Computed values

Crystal; Symmetry; Method; Shortest distance from O to its first shell of neighbours [Å]; Longest distance from O to its first shell of neighbours [Å]
LaLuTa2O8; C2; GGA-PBE; 1.873; 1.965